We ran rev-vdW-DF2 on the reaction Ru(EtCp)(dmpd)* → Ru(cyclo[C(CHCH3)CHCHCHCH])(dmpd)* + H* on Ru(0001) precovered with 10.1 H per nm² (1.59 nm² cell, dmpd: 2,4-dimethylpentadienyl) (remark: this method missed its lab check on clean surfaces' barriers; the search may have missed a lower arrangement of the layer; any barrier to entering the layer is left out) and found that its energy of the transition state relative to the gas-phase reactant is -0.80 eV.
We ran rev-vdW-DF2 on the decomposition of surface-bound SiH4 to surface-bound SiH3 and H on Mo(110) with 10.7 coadsorbed O atoms per nm² (lateral cell area: 1.12 nm²) (remark: this method missed its lab check on clean surfaces' barriers; the layer has a lower arrangement that the search missed; any barrier to entering the layer is left out) and found that its energy of the transition state relative to the gas-phase reactant is -0.22 eV.
We ran optB88-vdW//rev-vdW-DF2 on the reaction Rh(C2H4)2(Cp)* → Rh(C2H4)(Cp)* + C2H4* on Rh(111) precovered with 3.8 NH per nm² (lateral cell area: 1.57 nm²) (remark: the same calculation in rev-vdW-DF2 missed its lab check on clean surfaces' barriers; any barrier to entering the layer is left out; only an estimate, as no saddle converged) and found that its energy of the transition state relative to the gas-phase reactant is 0.14 eV.